{"formula": "ordered InP0.4As0.4Sb0.2", "sg": "I-4m2, tetragonal", "xc": "DFT-LDA", "bulk modulus [GPa]": 60}
{"formula": "NaCsSe", "sg": "F-43m, cubic", "xc": "HSE06 hybrid DFT", "computed band gap [eV]": 2.36}
{"formula": "AlGaO3", "sg": "R32, rhombohedral", "xc": "PBE+D3", "remark": "doubtful: it includes the strain energy of another functional's geometry", "energy of formation [eV/atom]": -2.45}
{"formula": "Zn2PI", "sg": "R3m, rhombohedral", "case": "2D slab, 1 layer thick", "xc": "HSE06+D3(BJ)", "remark": "doubtful", "ionization energy [eV]": 4.43}
{"formula": "(11-20) Bi2AuAgBa2 surface", "sg": "P-6m2, hexagonal", "case": "thickness t = 5.0 Å", "xc": "DFT (PBE)", "surface energy [J/m2]": 0.49}
{"formula": "TaNb2N3", "sg": "P-6m2", "xc": "DFT (PBEsol)", "density of states within about 0.4 eV of the Fermi level [states/eV per atom]": 0.111}
{"formula": "(1 0 0) orthorhombic InAgS2 surface", "case": "thickness t = 10.5 Å", "xc": "HSE06@PBE", "ionization energy [eV]": 6.50}
{"formula": "HfN", "sg": "I4/mmm, tetragonal", "case": "neutral Hf vacancy (V_Hf), biaxial ε∥ = -1% on (001), 32 atoms/cell", "xc": "DFT (PBEsol)", "density of states within about 0.4 eV of the Fermi level [states/eV per atom]": 0.280}